Computed values

Formula	Space group	Case	Method	Remark	Result
Cr3Si-type Mo3Si	-	-2% equibiaxial strain in (110)	PBE	doubtful	density of states within about 0.2 eV of the Fermi energy 0.420 states/eV per atom
orthorhombic ZrWC2	Pmm2	-3% [001] uniaxial strain	r2SCAN	-	density of states within about 0.2 eV of the Fermi energy 0.666 states/eV per atom; Fermi velocity averaged over the Fermi surface 3.172 10⁵ m/s; strain-induced change in total energy 13.96 meV per atom; uniaxial stress (+ tensile, − compressive) -12.28 GPa